DFT results

formula, symmetry, theory, volume per atom [A^3/atom]
LiAgScAlSe4, C2, r2SCAN meta-GGA, 25.3